* K2PbO3 (Cmc21): r²SCAN electrons per atom (filled shells, O 2p) 5.0, band centre from the valence band top (filled shells, O 2p) -1.06 eV
* ZrFe4Al (F-43m): r²SCAN electrons per atom (filled shells, Zr 4d) 3.3, band centre from the Fermi level (filled shells, Zr 4d) -2.31 eV, electrons per atom (filled shells, Fe 3d) 6.8, band centre from the Fermi level (filled shells, Fe 3d) -2.25 eV, electrons per atom (filled shells, Al 3p) 2.5, band centre from the Fermi level (filled shells, Al 3p) -3.33 eV
* lanthanum chloride molybdate (LaMoO₄Cl) (No. 14): r²SCAN electrons per atom (filled shells, La 5d) 1.1, band centre from the valence band top (filled shells, La 5d) -2.71 eV, electrons per atom (filled shells, La 4f) 0.2, band centre from the valence band top (filled shells, La 4f) -1.82 eV, electrons per atom (filled shells, Mo 4d) 3.3, band centre from the valence band top (filled shells, Mo 4d) -4.20 eV
* Mg₂Ga₄Ge (No. 139): r²SCAN electrons per atom (filled shells, Ge 4p) 3.0, band centre from the Fermi level (filled shells, Ge 4p) -3.62 eV
* YbFe₂Al₁₀ (No. 63): r²SCAN electrons per atom (filled shells, Al 3p) 2.2, band centre from the Fermi level (filled shells, Al 3p) -4.02 eV
* Y₅CoTe₄ (No. 87): r²SCAN+rVV10 electrons per atom (filled shells, Te 5p) 4.6, band centre from the valence band top (filled shells, Te 5p) -3.71 eV
* CaNiAl3 (Pnma): r²SCAN electrons per atom (filled shells, Ni 3d) 8.9, band centre from the Fermi level (filled shells, Ni 3d) -2.35 eV, electrons per atom (filled shells, Al 3p) 2.4, band centre from the Fermi level (filled shells, Al 3p) -3.08 eV
* gold trifluoride (AuF₃) (No. 167): r²SCAN electrons per atom (filled shells, Au 5d) 8.7, band centre from the valence band top (filled shells, Au 5d) -3.55 eV, electrons per atom (filled shells, F 2p) 5.6, band centre from the valence band top (filled shells, F 2p) -3.80 eV
* CsRbCo₂Cl₆ (No. 15): r²SCAN+U+rVV10 electrons per atom (filled shells, Cl 3p) 5.7, band centre from the valence band top (filled shells, Cl 3p) -1.66 eV
* Mg₅IrAu (No. 123): r²SCAN electrons per atom (filled shells, Ir 5d) 8.9, band centre from the Fermi level (filled shells, Ir 5d) -2.27 eV, electrons per atom (filled shells, Au 5d) 9.8, band centre from the Fermi level (filled shells, Au 5d) -5.07 eV
* La₂Ag₃InGa₄ (No. 115): r²SCAN electrons per atom (filled shells, In 5s) 1.0, band centre from the Fermi level (filled shells, In 5s) -6.24 eV, electrons per atom (filled shells, In 5p) 2.1, band centre from the Fermi level (filled shells, In 5p) -3.38 eV, electrons per atom (filled shells, Ga 4s) 1.2, band centre from the Fermi level (filled shells, Ga 4s) -6.38 eV
* YbAl3 (Pm-3m): r²SCAN electrons per atom (filled shells, Yb 5d) 2.7, band centre from the Fermi level (filled shells, Yb 5d) -2.82 eV, electrons per atom (filled shells, Yb 4f) 13.6, band centre from the Fermi level (filled shells, Yb 4f) -0.44 eV, electrons per atom (filled shells, Al 3p) 1.9, band centre from the Fermi level (filled shells, Al 3p) -2.99 eV
* NiIrF₆ (No. 148): r²SCAN+U electrons per atom (filled shells, Ni 3d) 8.1, band centre from the valence band top (filled shells, Ni 3d) -3.13 eV, electrons per atom (filled shells, Ir 5d) 6.4, band centre from the valence band top (filled shells, Ir 5d) -3.17 eV, electrons per atom (filled shells, F 2p) 5.6, band centre from the valence band top (filled shells, F 2p) -4.77 eV
* C₁₂H₁₆K₂MgN₁₂O₁₆ (No. 12): r²SCAN+rVV10 electrons per atom (filled shells, K 3p) 6.0, band centre from the valence band top (filled shells, K 3p) -10.39 eV, electrons per atom (filled shells, C 2p) 1.8, band centre from the valence band top (filled shells, C 2p) -6.34 eV, electrons per atom (filled shells, O 2p) 4.8, band centre from the valence band top (filled shells, O 2p) -2.78 eV
* C₄H₆N₆O₆ (No. 2): r²SCAN+rVV10 electrons per atom (filled shells, N 2p) 2.8, band centre from the valence band top (filled shells, N 2p) -5.59 eV
* C₁₃H₂₀BNO₂ (No. 2): r²SCAN+rVV10 electrons per atom (filled shells, C 2p) 2.9, band centre from the valence band top (filled shells, C 2p) -4.60 eV, electrons per atom (filled shells, H 1s) 0.7, band centre from the valence band top (filled shells, H 1s) -5.18 eV, electrons per atom (filled shells, B 2p) 1.4, band centre from the valence band top (filled shells, B 2p) -4.75 eV
* SrNiPdSb₂ (No. 129): r²SCAN electrons per atom (filled shells, Ni 3d) 9.0, band centre from the Fermi level (filled shells, Ni 3d) -1.64 eV, electrons per atom (filled shells, Pd 4d) 9.4, band centre from the Fermi level (filled shells, Pd 4d) -3.42 eV, electrons per atom (filled shells, Sb 5s) 1.7, band centre from the Fermi level (filled shells, Sb 5s) -9.78 eV
* MgZn2-type YTc₂: r²SCAN electrons per atom (filled shells, Y 4d) 2.1, band centre from the Fermi level (filled shells, Y 4d) -2.05 eV, electrons per atom (filled shells, Tc 4d) 6.1, band centre from the Fermi level (filled shells, Tc 4d) -2.37 eV
* Mg₃NiPd₂In₃ (No. 189): r²SCAN electrons per atom (filled shells, In 5p) 2.6, band centre from the Fermi level (filled shells, In 5p) -3.13 eV
* Dy₃NiGaSe₇ (No. 173): r²SCAN electrons per atom (filled shells, Se 4p) 4.7, band centre from the valence band top (filled shells, Se 4p) -2.47 eV
* Cs₂BiTe₃ (No. 63): r²SCAN+rVV10 electrons per atom (filled shells, Cs 5p) 6.0, band centre from the Fermi level (filled shells, Cs 5p) -9.42 eV, electrons per atom (filled shells, Bi 6s) 2.0, band centre from the Fermi level (filled shells, Bi 6s) -11.38 eV, electrons per atom (filled shells, Bi 6p) 2.6, electrons per atom (filled shells, Te 5s) 1.9
* CaSc3Fe (Pm-3m): r²SCAN electrons per atom (filled shells, Sc 3d) 1.9, band centre from the Fermi level (filled shells, Sc 3d) -1.41 eV, electrons per atom (filled shells, Fe 3d) 7.1, band centre from the Fermi level (filled shells, Fe 3d) -1.78 eV
* La₂MgIr₂Al (No. 72): r²SCAN electrons per atom (filled shells, Al 3p) 2.1, band centre from the Fermi level (filled shells, Al 3p) -3.74 eV
* La4Ge3Si (Pmm2): r²SCAN electrons per atom (filled shells, La 5d) 2.2, band centre from the Fermi level (filled shells, La 5d) -1.93 eV, electrons per atom (filled shells, La 4f) 0.1, band centre from the Fermi level (filled shells, La 4f) -1.66 eV, electrons per atom (filled shells, Ge 4s) 1.3, band centre from the Fermi level (filled shells, Ge 4s) -8.50 eV
* Ca₃Rh₂Zn (No. 167): r²SCAN electrons per atom (filled shells, Rh 4d) 9.0, band centre from the Fermi level (filled shells, Rh 4d) -1.83 eV, electrons per atom (filled shells, Zn 3d) 10, band centre from the Fermi level (filled shells, Zn 3d) -7.30 eV
* SrCa₁₄Y (No. 38): r²SCAN electrons per atom (filled shells, Y 4d) 2.3, band centre from the Fermi level (filled shells, Y 4d) -0.62 eV
* FrMgGaF6 (Imma): r²SCAN electrons per atom (filled shells, Ga 4s) 0.4, band centre from the valence band top (filled shells, Ga 4s) -5.40 eV, electrons per atom (filled shells, Ga 4p) 0.6, band centre from the valence band top (filled shells, Ga 4p) -3.36 eV, electrons per atom (filled shells, F 2p) 5.7, band centre from the valence band top (filled shells, F 2p) -1.62 eV
* PbSn₃Te₄ (No. 65): r²SCAN+rVV10 electrons per atom (filled shells, Te 5s) 1.8, band centre from the valence band top (filled shells, Te 5s) -11.77 eV, electrons per atom (filled shells, Te 5p) 4.3, band centre from the valence band top (filled shells, Te 5p) -3.21 eV
* Sr₂Pt₂Ga (No. 15): r²SCAN electrons per atom (filled shells, Pt 5d) 9.3, band centre from the Fermi level (filled shells, Pt 5d) -3.16 eV, electrons per atom (filled shells, Ga 4s) 1.5, band centre from the Fermi level (filled shells, Ga 4s) -6.30 eV, electrons per atom (filled shells, Ga 4p) 2.6, band centre from the Fermi level (filled shells, Ga 4p) -2.61 eV
* Na₅Pr₄Ge₄O₁₆F (No. 82): r²SCAN electrons per atom (filled shells, Pr 5d) 1.2, band centre from the valence band top (filled shells, Pr 5d) -2.32 eV, electrons per atom (filled shells, Ge 4s) 0.6, band centre from the valence band top (filled shells, Ge 4s) -6.06 eV, electrons per atom (filled shells, Ge 4p) 1.0, band centre from the valence band top (filled shells, Ge 4p) -3.24 eV
* Ni₂InAl (No. 123): r²SCAN electrons per atom (filled shells, Al 3p) 2.4, band centre from the Fermi level (filled shells, Al 3p) -4.34 eV
* Ca₂Ir₃ZnSi₄ (No. 115): r²SCAN electrons per atom (filled shells, Ir 5d) 8.3, band centre from the Fermi level (filled shells, Ir 5d) -3.36 eV, electrons per atom (filled shells, Zn 3d) 9.9, band centre from the Fermi level (filled shells, Zn 3d) -7.90 eV, electrons per atom (filled shells, Si 3p) 3.1, band centre from the Fermi level (filled shells, Si 3p) -3.96 eV